Calculated properties

atomic carbon on the stepped (10-15) surface of ruthenium, 1.0 × 10¹⁴ C atoms/cm², lowest-energy position by BEEF-vdW on rescaled rev-vdW-DF2 geometries (remark: the same calculation in rev-vdW-DF2 missed its lab check on pure metals) → reaction energy ΔE for CH4(g) + * → C* + 2 H2(g) (negative if exothermic) 1.20 eV
amorphous form of InGaZnO4, O atom (bonded to 3 In, 1 Ga and 1 Zn; 3.91 Å from the defect) at an O vacancy (charge +2; the missing O was bonded to 2 Ga and 1 Zn; nearest metals Zn at 2.1 Å, Ga at 2.4 Å, Zn at 2.9 Å, Ga at 2.9 Å and In at 3.1 Å) by HSE06 on r²SCAN geometries (remark: such values missed their lab check; a learned potential made the glass) → ¹⁷O C_Q 0.75 MHz
(0001) face of bare rhenium, ordered monolayer of the carboxylic acid C13H26O2 (R-COOH → RCOO* + ½ H2, R = dodecyl) by optB88-vdW on rev-vdW-DF2 geometries (remark: this kind of calculation missed its lab check) → grafting density giving the lowest per-molecule energy (of 3.81, 4.36 and 5.08) 4.36 molecules/nm²
4H-SiC with SiO2 films on its polar faces, added F atom (bonded to 1 C at 1.42 Å; 0.5 Å into the amorphous SiO2 from the interface at the C face (000-1) of 4H-SiC) at a C dangling bond (backed by three Si) with added F (charge 0; 0.2 Å into the 4H-SiC from the interface at the C face (000-1) of 4H-SiC) in a stack by HSE (remark: one small model of the interface) → IAO partial charge on F in the ground state -0.31 e
Si3N4(0001) (β phase) covered by NH2 at 6.0 per nm² and NH at 6.0 per nm², etch step (*N)SiF3 + HCl(g) + H2O(g) → *NH + H2O(g) + SiClF3(g) (HCl breaking the last Si-N back bond, with H2O as the proton's relay; once the site has reacted with 2 HF; the site also has a dative bond), 1.50 nm^2 surface supercell by r²SCAN+rVV10 (remark: other bonds change too; the reference surface relaxed to a lower form) → ZPVE correction to ΔE_rxn (separated products relative to separated reactants) 0.13 eV
Cu in Fm-3m, interstitial O paired with V substituting for Cu, 108-site supercell, pair separation 4.09 Å, 1 common host neighbor, O coordinated by 6 Cu by RPBE on rescaled r²SCAN geometries (remark: not checked against measurements) → binding energy Eb (positive values indicate an attractive interaction) 0.035 eV
uncoated hexagonal La2O3 (0001), ordered monolayer of the alcohol C4H10O (R-OH → RO* + H*, R = butyl, H* on a surface anion), packing density 4.99 molecules/nm², 2 per supercell by r²SCAN+rVV10 on rev-vdW-DF2 geometries (remark: not checked against measurements; includes a rearrangement of the surface) → energy change per molecule on reaction of the gas with the uncoated surface (negative if energy is released) -1.62 eV
m-ZrO2, substitutional N impurity at the O site (NO), 4-fold Zr-coordinated O site, mean distance 2.21 Å, total magnetic moment 1 μB for q = 0 and 0 μB for q = -1, metastable configuration for q = 0 by HSE (remark: one charge is never the lowest (negative U); such energies were too low in their lab check) → vertical emission energy for radiative electron capture at charge state 0 2.61 eV, vertical electron photoionization energy of the defect in charge state -1 4.93 eV
Sr5Hf4O13 in the Ruddlesden-Popper structure, stress-free crystal, space group 36 (Cmc21), undistorted RP cell directions, a no longer than b by r²SCAN+rVV10 (remark: this method missed its lab check) → polar soft-mode frequency ωSM along a 131 cm^-1, frequency of the soft mode polarized along b 131 cm^-1, soft-mode frequency (E ∥ c) 145 cm^-1, soft-mode share of the a-axis lattice permittivity 0.13, Δε_soft/ε_ion along b 0.13, ratio of the soft-mode dielectric strength to the ionic permittivity along c 0.13
rock salt GaN with Mg on 8.33% of the cation sites and Ge on 8.33% of the cation sites, stress-free, one quasi-random Ga40Mg4Ge4N48 cell by GGA-PBEsol (remark: the same calculation in r2SCAN+rVV10 missed its lab check) → energy above the wurtzite phase 720.7 meV per formula unit
wurtzite CdSe, substitutional Rh impurity at the Cd site (RhCd) by HSE (remark: spin-orbit coupling matters here, and is left out; less sure for a partly filled d or f shell) → charge-state transition level (0/+1) referenced to the VBM 0.22 eV, charge-state transition level (0/+1) under the CBM 1.37 eV
Ir in Fm-3m, crystal surface cut parallel to the (11 9 -1) plane, stepped surface with (110) terraces, unreconstructed by RPBE on rescaled PBEsol geometries (remark: not checked against measurements) → surface formation energy 2.65 J m-2
non-crystalline In-Zn oxide of metal composition In:Zn = 2:1, In atom (bonded to 6 O at 2.15 to 2.30 Å), defect-free quenched configuration #5 by r²SCAN (remark: such values missed their lab check, which had only other elements; a learned potential made the glass) → ¹¹⁵In quadrupolar coupling constant C_Q 90 MHz, EFG asymmetry parameter η 0.85
amorphous form of In2O3, In atom (with a share of the trapped electrons; neighbours O at 2.09, 2.14, 2.21 and 2.22 Å; nearest metal In at 3.16 Å; 4.34 Å from the defect) at interstitial H (charge -1; as a hydroxyl; nearest metals In at 2.5 Å, In at 2.7 Å, In at 2.8 Å, In at 2.9 Å and In at 2.9 Å) by LAK ΔSCF on r²SCAN geometries (remark: not checked against measurements; a learned potential made the glass; it may ionize in a larger cell; metals trap two of the electrons, and in HSE06 such forms are almost never as stable as charge +1; includes a lasting rearrangement of the glass; without the cell's charged background, about 0.2 eV higher per unit of positive charge) → In 3d BE shift vs. mean In BE of the defect-free film -0.38 eV
amorphous In-Ga-Zn-O (In:Ga:Zn = 1:2:1), In atom (bonded to 6 O; 3.98 Å from the defect) at an O vacancy with one H 2.3 Å away (charge -1; as H on metal; the missing O was bonded to 1 In, 2 Ga and 1 Zn; the metals nearest to the vacant site are Ga at 1.6 Å, In at 1.7 Å, Ga at 2.5 Å, Zn at 2.6 Å and In at 3.7 Å) by r²SCAN (remark: such values missed their lab check, which had only other elements; a learned potential made the glass; metals trap two of the electrons, and in HSE06 such forms are almost never as stable as charge +1; the sign means little, as η is near 1) → ¹¹⁵In quadrupolar coupling constant C_Q 285 MHz, EFG asymmetry parameter η 0.93
hydroxylated HfO2(-111) of the monoclinic phase, with 2.3 terminal and 2.3 bridging OH groups per nm², reaction O-BCl2* + H2O → O-BCl(OH)* + HCl (co-reactant's ligand exchange; following O-H* + BCl3 → O-BCl2* + HCl; the grafted B is bonded to two O of the surface), slab area 1.31 nm² per cell by rev-vdW-DF2//r²SCAN+rVV10 (remark: r2SCAN+rVV10 missed its lab check on barriers; other bonds change too; the barrier may be largely the molecule's release from another site; the reference surface relaxed to a lower form) → backward activation energy from the adsorbed product complex 0.62 eV
N at the coincidence interface of Ir(111) with N-terminated WC-type TaN(0001), areal solute density 1/1.02 nm⁻², commensurate 16:13 surface cells, θ = 13.9°, ε(TaN) = 2.7%, 2.7% by RPBE (remark: the same calculation in r2SCAN missed its lab check; an idealized interface, with no sites tried inside the TaN; the fracture surfaces are metastable) → Rice-Wang change in cleavage work per impurity atom (negative when embrittling), impurity left on the TaN side of the cleaved interface -0.48 eV
single tantalum solute atom on a substitutional site 0.7 Å below the (111) surface of molybdenum by rev-vdW-DF2 → height h of Ta above the top atoms of the bare surface -0.65 Å, off-site displacement of Ta 0.08 Å, d_min(Ta–Mo) 2.69 Å, partial charge on Ta from Bader analysis 0.33 e, Δr_max (host atoms) 0.09 Å
TaI4 + GeH3I abstraction channel of the gas-phase TaI5 + GeH3 reaction by ωB97X-D3(BJ) → ΔSr(T = 298 K, P = 1 bar) 12.0 J/(mol K), reaction zero-point energy change ΔE_ZPE 7.9 kJ mol⁻¹
Mg interface diffusion at the Cu(111) ∥ α-quartz SiO2(0001) CSL interface (O-terminated), 4:1 heterointerface supercell, azimuthal angle 0°, misfit strain of 2.8% and 2.8% accommodated in SiO2 by GGA-PBEsol (remark: the same calculation in r2SCAN missed its lab check; an idealized interface; may depend on the cell's width) → magnesium interstitial or interstitialcy migration barrier in the [1-21] direction 1.38 eV
non-crystalline In-Ga oxide of metal composition In:Ga = 1:5, Ga atom (bonded to 4 O at 1.80 to 1.90 Å), defect-free quenched configuration #6 by HSE06 on r²SCAN geometries (remark: such values missed their lab check; a learned potential made the glass; the sign means little, as η is near 1) → nuclear quadrupole coupling constant C_Q of ⁷¹Ga -20.2 MHz
heavily doped InSb (F-43m) with 1.56% substitution of Sb by Si ([Si] = 2.3×10²⁰ cm⁻³), without spin-orbit coupling, r2SCAN+rVV10 cell size and shape kept as before doping, periodically spaced neutral dopants by r²SCAN (remark: the same calculation in HSE06 missed its lab check) → increase in the optical gap ΔEg,opt 0.254 eV, hole optical mass 0.367 m₀, plasma energy Ep without background dielectric screening 0.920 eV
amorphous GeS2 network, one CO2 molecule, at the minimum-energy site of one simulation cell, centre 3.14 Å from the closest atom of the guest-free glass, closest contact O···S = 3.13 Å by rev-vdW-DF2 on r²SCAN+rVV10 geometries (remark: not checked against measurements; a learned potential made the glass) → energy of solution from the gas phase (negative if energetically favourable) -0.39 eV
Cl atom transfer from adsorbed AlCl3 to the Al-terminated Ni2Al3(10-11) surface, leaving AlCl2* by optB88-vdW//rev-vdW-DF2 (remark: the same calculation in rev-vdW-DF2 missed its lab check) → activation energy from the adsorbed reactant 0.49 eV, apparent activation energy relative to the gas-phase reactant -2.15 eV